* BiNbO4 (space group P-1), Au substituting for Nb (site 1 of 2), 1 in 4: SevenNet-0 (machine-learned potential) substitutional energy 10.21 eV
* hexagonal Ti₃Sn(101̄0) surface, 5.1 Å thick film: BEEF-vdW density of states within about 0.2 eV of the Fermi energy 2.011 states/eV per atom